First-principles data

amorphous InGaZnO_x (In/Ga/Zn molar ratio 2/1/1), O atom (bonded to 1 In, 1 Ga and 1 Zn; 2.44 Å from the defect) at interstitial H (charge +1; as a hydroxyl; nearest metals Zn at 2.3 Å, In at 2.6 Å, In at 2.7 Å, In at 2.9 Å and In at 2.9 Å) | r2SCAN (remark: such values missed their lab check; a learned potential made the glass) | ¹⁷O C_Q: 5.10 MHz | electric field gradient asymmetry parameter: 0.11
platinum (111) surface with adsorbed Al(CH3), 1.29 nm² of surface per periodic cell | optB88-vdW//rev-vdW-DF2 (remark: not checked against measurements) | integral formation energy per adsorbate at 9.3 nm⁻², Al(s)/CH4(g)/H2(g) references: -1.58 eV | integral formation energy per adsorbate at 10.1 nm⁻², Al(s)/CH4(g)/H2(g) references: -1.41 eV
calcium–lutetium neutral-atom pair in isolation, zero of energy at infinitely separated atoms, lowest electronic state obtained | scalar-relativistic Hartree-Fock (remark: not checked against measurements) | energy relative to the separated atoms at R = 2.2 Å: 3.189 eV | energy relative to the separated atoms at R = 2.4 Å: 1.704 eV | energy relative to the separated atoms at R = 2.6 Å: 0.750 eV | energy relative to the separated atoms at R = 2.8 Å: 0.174 eV
the gas-phase dissociation LaOF⁻ → LaF + O⁻ | ωB97M-V//ωB97X-D3(BJ) (remark: not checked against measurements; spin-contaminated; the ion may have a lower form) | energy of dissociation at 0 K: 6.46 eV
the gas-phase dissociative ionization e⁻ + ZnMeF → ZnF⁺ + CH3 + 2 e⁻ | ωB97M-V//ωB97X-D3(BJ) (remark: not checked against measurements) | reaction threshold energy from thermochemistry at 0 K: 12.67 eV
Al3Nb [I4/mmm], randomly placed Nb atoms on Al sites, D022 structure, 12.0 per 100 lattice sites, or 16% of the Al sites | PBEsol | ρ_calc: 5.24 g/cm^3 | volume dilatation referred to a perfect lattice of as many sites (uncertain by no less than 0.5 percentage points): 3.8 %
first transition state in the aqueous cleavage of the Si-C bond of Si(OH)3-CH2SiH3 (a cluster model of SiC or SiCO) by OH⁻, 4 further explicit waters, etchant at 1 mol/L, associative path; at this point: Si-O forms and H transfer | ωB97M-V/SMD//B3LYP-D4 | Wiberg bond index of the Si–C bond to the leaving group: 0.77 | IAO net charge q(Si) of the central atom: 1.78 e | leaving C atom charge (IAO): -1.11 e | forming-bond Si–O Wiberg index: 0.23
an adlayer of EtCp on Si-terminated CoSi2(111), 1.12 nm² cell | optB88-vdW//rev-vdW-DF2 (remark: not checked against measurements; the surface itself rearranges; the thin slab's top layer has slid) | average formation energy per adsorbate at a coverage of 4.5 nm⁻², relative to gas-phase CH4 and H2: 6.70 eV
Ti-substituted ZrO2 with the tetragonal P42/nmc structure and an Ti cation fraction of 6.25%, in-plane lattice fixed to the polar phase's (111) plane at +1% biaxial strain, most stable orientation of this phase, one Zr30Ti2O64 special quasirandom structure | r2SCAN+rVV10 (remark: this method missed its lab check) | ΔE vs. polar Pca21 film: 15.2 meV per formula unit
NbPtGe [Pnma], r2SCAN structure, axes b < a < c | LAK + Boltzmann transport with a constant mean free path (remark: not checked against measurements) | transverse orbital magnetoresistance ratio averaged over three axes for field times mean free path of 100 T nm: 2.6 % | transverse orbital magnetoresistance ratio averaged over three axes for field times mean free path of 1000 T nm: 74 % | longitudinal orbital magnetoresistance Δρ/ρ at Bℓ = 100 T nm, averaged over three axes: 1.8 % | longitudinal orbital magnetoresistance Δρ/ρ at Bℓ = 1000 T nm, averaged over three axes: 38 %
aqueous cleavage of the Ge-O bond of GeH(GeH3)2-OH (a cluster model of germanium) by HF2⁻, 3 extra explicit H2O, [etchant] = 1 M, associative pathway | LC-ωPBE-D3(BJ)/SMD//B3LYP-D4 (remark: this method missed its lab check; the change with temperature is unreliable) | log10 of the reaction rate per bond in 1/s from the Eyring equation at 80 °C with 1 M etchant: 3.9
freestanding (100)-oriented film of rocksalt MgO (Fm-3m, 8 cation layers thick), 2×2 lateral supercell (A = 35 Å²), top and bottom surfaces each carrying 2 NH3 | PBEsol on r2SCAN+rVV10 geometries (remark: not checked against measurements) | surface energy per unit area (mean of both faces, relative to the crystal and free NH3 at 0 K): 0.57 J/m² | energy relative to the bulk rock salt (Fm-3m) phase and free NH3 at 0 K: 78.5 meV per cation | reaction energy per NH3 taken up by the bare film (negative if exothermic): -0.467 eV
clean Ru(0001), reaction CH3O3S* → CH3O2S* + O* at a full inhibitor layer of methanesulfonic acid (bound by MeSO3H → CH3SO3* + ½ H2; 5.7 per nm²), cell footprint 1.57 nm² | RPBE//r2SCAN+rVV10 (remark: r2SCAN+rVV10 missed its lab check on layers' densities and losses; the products may lie far above their lowest places) | energy change of reaction, with the products still adsorbed: 1.35 eV
Ge (germanium), substitutional Sn dopant, neutral, defect concentration 1 × 10²⁰ cm⁻³ | HSE06 (partly with r2SCAN force constants) + T-matrix and Boltzmann transport (remark: the same calculation in r2SCAN missed its lab check) | k_L (T = 300 K, boundary scattering length 20 nm): 7.83 W/m-K | k_L (T = 300 K, boundary scattering length 100 nm): 16.4 W/m-K | k_L (T = 300 K, boundary scattering length 1000 nm): 29.8 W/m-K
GeF4⁻ + PH3 channel of dissociative attachment to GeF4(PH3) in the gas phase | PBE0-D3(BJ)//ωB97X-D3(BJ) (remark: not checked against measurements) | reaction threshold energy from thermochemistry at 0 K: -1.35 eV
gaseous HfOCl, name: chlorooxohafnium | B2GP-PLYP-D3(BJ)//ωB97X-D3(BJ) (remark: not checked against measurements) | IP_vert: 7.74 eV | ionization energy (adiabatic): 7.66 eV | vertical first electron affinity: 1.83 eV | EA_adiab: 1.90 eV | vertical detachment energy (VDE) of the anion: 1.98 eV